Computed values

MnScCl₆ in C2 / r²SCAN+U+rVV10 / μ_0M: 0.24 T
ZrRh in Pnma / r2SCAN / shear elastic modulus: 50.3 GPa / Young modulus: 137 GPa / negative ratio of transverse to axial strain: 0.36 / calculated density: 8.91 g/cc / bulk modulus (K): 165 GPa / universal anisotropy index A^U: 0.25
Mg3Ru5P4 in Pm / r2SCAN / bare plasma frequency ω_pl: 2.33 eV / rms band velocity at the Fermi level: 2.52 ×10⁵ m/s / figure of merit ρ_0λ: 24.3 ×10⁻¹⁶ Ω m² / smallest intraband plasma frequency: 1.80 eV / maximum plasma frequency: 2.70 eV / ρλ product along the best axis: 18.9 ×10⁻¹⁶ Ω m²
Y6Mg23Ga in Fm-3m / r2SCAN / Y 4d contribution to N(E_F) in states per eV per Y atom: 1.10 / Ga 4s contribution to N(E_F) in states per eV per Ga atom: 0.011 / Ga 4p contribution to N(E_F) in states per eV per Ga atom: 0.31